First-principles data

[LAK on r2SCAN geometries] low-density amorphous InGaZnO₄ (5.53 g/cm³), O atom (bonded to 1 Ga and 2 Zn; to 1 Ga and 3 Zn without the defect; 2.79 Å from the defect) at an O vacancy holding one H (charge -1; as H on metal; the missing O was bonded to 1 Ga and 3 Zn; nearest metals Zn at 2.0 Å, Ga at 2.2 Å, Zn at 2.5 Å, Zn at 2.5 Å and Zn at 2.7 Å) (remark: such values missed their lab check; a learned potential made the glass; it may ionize in a larger cell; metals trap two of the electrons, and in HSE06 such forms are almost never as stable as charge +1): oxygen-17 quadrupolar coupling C_Q = 3.60 MHz